Computed values

Crystal & Symmetry & Functional & Result & lab value \\
\hline
rhombohedral Li$_{2}$CrO$_{4}$ (dilithium chromate) & R$\bar{3}$ & r2SCAN meta-GGA & Pugh's ratio B/G 2.85; longitudinal speed of sound 5.45 km/s; shear-wave speed c$_{s}$ 2.66 km/s; average sound velocity 2.99 km/s; T$_{Debye}$ 385 K; theoretical minimum κ$_{L}$ 1.1 W m⁻¹ K⁻¹ & - \\
cubic La$_{12}$Co$_{6}$Te & Im$\bar{3}$ & r2SCAN meta-GGA & density 6.61 g cm⁻³ & - \\
monoclinic C$_{15}$H$_{15}$CuNO$_{5}$ & P2$_{1}$ & HSE06 hybrid DFT & theoretical band gap 3.39 eV & - \\
triclinic Ba$_{2}$VO$_{2}$F$_{5}$ & P$\bar{1}$ & r2SCAN meta-GGA & m*$_{DOS}$ (electrons) 23 mₑ; effective DOS N$_{c}$ (T = 300 K) 2.9e+21 cm^-3; energy separation between the two lowest conduction bands 0.00 eV; hole effective mass 31 mₑ; hole DOS effective mass 19 mₑ; VB effective density of states at 300 K 2e+21 cm^-3 & - \\
orthorhombic RbNp$_{2}$Br$_{7}$ & Cmmm & r2SCAN+rVV10 & electron effective mass along the a axis 4.4 mₑ; electron effective mass along the b axis 20 mₑ & - \\
trigonal SrZn$_{2}$As$_{2}$ & P$\bar{3}$m1 & r2SCAN shifted to the HSE06 gap & n$_{⊥c}$ (λ = 589 nm) 3.87; index of refraction for c-polarized light (589 nm) 3.68 & - \\
tetragonal MnSn$_{2}$ (manganese distannide) & I4/mcm & r2SCAN meta-GGA & E$_{f}$ 0.01 eV atom⁻¹ & formation enthalpy = -27.4 kJ/mol (tetragonal, 298 K) \\
tetragonal La$_{2}$Au$_{3}$ZnGa$_{4}$ & P$\bar{4}$m2 & r2SCAN meta-GGA & bare Drude plasma energy 4.95 eV; smallest eigenvalue of the unscreened plasma frequency tensor 4.04 eV; lowest-energy plasmon 13.13 eV; −ε′/ε″ (633 nm) 0.10; α$_{s}$ (opaque sample) 39 %; visible light transmittance of a 10 nm film 27 % & - \\
triclinic Y$_{4}$Ni$_{3}$MnO$_{12}$ & P$\bar{1}$ & r2SCAN+U & hole effective mass at 18° from the c* axis 0.64 mₑ; hole effective mass at 20° from [110] 1.3 mₑ; hole effective mass at 11° from [1$\bar{1}$0] 3.6 mₑ & - \\
monoclinic NaNpP$_{2}$O$_{7}$ & C2 & r2SCAN+U & P–O nearest-neighbor distance 1.52 Å; Np–O nearest-neighbor distance 2.34 Å; Na–O nearest-neighbor distance 2.39 Å & - \\
triclinic YTa$_{3}$O$_{9}$ & P1 & r2SCAN + spin-orbit coupling & r²SCAN energy gap with spin-orbit interaction 3.42 eV & - \\
Na2ZnGeSe4 & I-4 & r2SCAN+rVV10 & selenium 4p band centre (filled states only, valence band top at zero) -1.90 eV & - \\
ZrNiIrIn & F-43m & r2SCAN meta-GGA & C$_{11}$ 213 GPa; C$_{12}$ 161 GPa; C$_{44}$ 93.4 GPa & - \\
orthorhombic NiRhIr$_{2}$ & Pmm2 & r2SCAN meta-GGA & volume dependence of the magnetic moment, ∂ln m/∂ln V 12.1; bulk modulus 301 GPa & - \\
rhombohedral Cu$_{2}$MgSn$_{3}$S$_{8}$ & R$\bar{3}$m & r2SCAN meta-GGA & m*$_{DOS}$ (electrons) 0.19 mₑ; effective DOS N$_{c}$ (T = 300 K) 2.1e+18 cm^-3; energy separation between the two lowest conduction bands 0.03 eV; hole effective mass 1.1 mₑ; hole DOS effective mass 6.1 mₑ; VB effective density of states at 300 K 3.8e+20 cm^-3 & - \\
orthorhombic PdPS (palladium phosphide sulfide) & Pbcn & r2SCAN + spin-orbit coupling & valence-band spin-splitting energy 0.00 meV; spin-splitting parameter α of the valence band 0.00 eV Å; conduction band spin-splitting energy 0.00 meV; conduction-band spin-splitting coefficient α 0.00 eV Å & - \\
PdCuAu6 & P4/mmm & r2SCAN meta-GGA & interband ε$_{2}$ at 3 eV 8.7; interband ε$_{2}$ at 5 eV 4.8 & - \\
monoclinic Y$_{2}$ZrAu$_{6}$ & C2/m & r2SCAN meta-GGA & interband ε$_{2}$ at 0.5 eV 93; interband ε$_{2}$ at 0.75 eV 47; interband ε$_{2}$ at 1 eV 29; interband ε$_{2}$ at 1.25 eV 19; interband ε$_{2}$ at 1.5 eV 16; interband ε$_{2}$ at 2 eV 17 & - \\
cubic Au$_{7}$As & Fm$\bar{3}$m & r2SCAN meta-GGA & density of states at the Fermi level with spin-orbit coupling 0.30 per eV per atom & - \\
La3PSe2 & C2/m & r2SCAN+rVV10 & avg. Bader vol. (La) 23.0 Å3; avg. Bader vol. (P) 32.1 Å3; avg. Bader vol. (Se) 33.2 Å3 & - \\
tetragonal MnPd$_{5}$Al$_{2}$ & I4/mmm & r2SCAN meta-GGA & bulk elastic modulus 160 GPa & - \\
Au2Sb3 & R-3m & r2SCAN meta-GGA & cell volume per atom 24.1 Å3/atom & - \\
orthorhombic SrFe$_{2}$Sn$_{2}$ & Pmmn & r2SCAN meta-GGA & density 6.29 g cm⁻³ & - \\
Zr2Mo3Si4 & P21/c & r2SCAN meta-GGA & avg. Bader vol. (Zr) 13.9 Å3; avg. Bader vol. (Mo) 15.8 Å3; avg. Bader vol. (Si) 16.4 Å3 & - \\